Calculated properties

Calculations on Ba3Nb2O7 (I4/mmm) with anisotropic Eliashberg theory in r²SCAN yield a superconducting temperature by anisotropic Eliashberg theory in r2SCAN, with any correction for spin-orbit coupling of 0.0 K.
Calculations on monoclinic calcium palladium silicide (CaPdSi) (P2<sub>1</sub>/c, monoclinic) with anisotropic Eliashberg theory in r²SCAN yield a superconducting temperature by anisotropic Eliashberg theory in r2SCAN, with any correction for spin-orbit coupling of 1.4 K.
Calculations on tetragonal Mg-Zr compound MgZr<sub>8</sub> (I4/mmm, tetragonal) with anisotropic Eliashberg theory in r²SCAN yield a superconducting temperature by anisotropic Eliashberg theory in r2SCAN, with any correction for spin-orbit coupling of 5.8 K.
With anisotropic Eliashberg theory in r²SCAN, we obtain for ThCr2Si2-type ScCo<sub>2</sub>Si<sub>2</sub> a superconducting temperature by anisotropic Eliashberg theory in r2SCAN, with any correction for spin-orbit coupling of 0.0 K.
Calculations on tetragonal La-Al compound LaAl<sub>4</sub> (I4/mmm, tetragonal) with anisotropic Eliashberg theory in r²SCAN yield a superconducting temperature by anisotropic Eliashberg theory in r2SCAN, with any correction for spin-orbit coupling of 1.4 K.
With anisotropic Eliashberg theory in r²SCAN, we obtain for Nb3Mo3Al2 (R32) a superconducting temperature by anisotropic Eliashberg theory in r2SCAN, with any correction for spin-orbit coupling of 12.3 K.
Calculations on rhombohedral Ti<sub>4</sub>C<sub>3</sub>N (R-3m, rhombohedral) with anisotropic Eliashberg theory in r²SCAN yield a superconducting temperature by anisotropic Eliashberg theory in r2SCAN, with any correction for spin-orbit coupling of 0.0 K.
Calculations on hexagonal Sc-Ag compound ScAg<sub>5</sub> (P-62m, hexagonal) with anisotropic Eliashberg theory in r²SCAN yield a superconducting temperature by anisotropic Eliashberg theory in r2SCAN, with any correction for spin-orbit coupling of 0.1 K.